Computed values

According to HSE06+D3, Cs8Li5Cu3Te8 (P222) has a volume of 30.8 Å³/atom.
According to LDA, Ni3In2Sb (P3m1) has a shear modulus of 57 GPa and a Young's modulus of 149 GPa.
According to r2SCAN, La2SnO (P4/nmm) (elements: metals) (remark: another defect is cheaper) has an energy of the cheapest swap of two unlike atoms of 5.27 eV.
At the r2SCAN level, Pb3Sn7O20 (Cmmm) shows a volume of 12.7 Å³/atom.
At the r2SCAN+U+rVV10 level, Ba6Fe7O16Cl (I-42d) shows a volume of 18.7 Å³/atom.
According to r2SCAN+rVV10, Tl2CuVTe4 (Fddd) has a magnetic moment of 0.00 μB/atom.
At the HSE06, as a correction to r2SCAN+rVV10 level, WSb2O8 (110) (Cmcm) shows an ionisation energy by HSE06 of 8.59 eV and an electron affinity by HSE06 at the most stable face of 6.21 eV.
At the r2SCANh level, TlBi23Al8O48 (P1) shows a formation energy of -1.70 eV/atom.